DFT results

- the reaction RhCp(CO)* → Rh(CO)* + (Cp)* on Rh(100): harmonic transition-state theory on optB88-vdW//rev-vdW-DF2 (remark: the same calculation in rev-vdW-DF2 missed its lab check on barriers) log₁₀(k_−1/s⁻¹), reverse step, per site with θ = 1 for each reacting adsorbate, T = 300 °C 5.3
- ZrSi2 in Cmcm, P interstitial defect, metastable kick-out configuration, P on an Si site with the Si atom pushed out, 3 Si and 4 Zr neighbours, Si relaxed off-lattice, 0.36 Å from nearest ideal Si site: r2SCAN+rVV10 on rescaled r2SCAN geometries (remark: not checked against measurements) ΔE vs. r2SCAN ground-state site (P coordinated by 3 Si + 4 Zr, off-site host Si), excl. ZPE 0.08 eV
- α-cristobalite SiO2(101) surface with a single-silanol density of 4.9 nm⁻², reaction O-SbCl2* + Te(SiMe3)2 → O-SbCl(Te(SiMe3))* + SiMe3Cl (ligand swap with a co-reactant; following O-H* + SbCl3 → O-SbCl2* + HCl; the grafted Sb is bonded to one O of the surface), surface cell area 1.63 nm²: r2SCAN+rVV10 change in activation energy on including ZPE, with the adsorbed state as the initial state 0.01 eV, ZPE(TS) − ZPE(separated reactants) 0.02 eV, change in the pre-reaction adsorption energy on including ZPE 0.01 eV, zero-point energy correction to the reaction energy from the separated reactants to the separated products -0.01 eV
- a free-standing (001) film of 6 cation layers cut from monoclinic (P21/c) Hf0.5Zr0.5O2, Hf and Zr in alternate planes, 2×1 cell, bare, doped with 1 Ge for Hf per 53 Å² cell, dopants in the outermost cation layer at the face with the lower vacuum level before doping: one-shot HSE06 on r2SCAN+rVV10 orbitals and geometries (remark: not checked against measurements; includes a lasting rearrangement of the host) energy of solution of germanium from rutile GeO2, forming monoclinic HfO2 -0.593 eV per Ge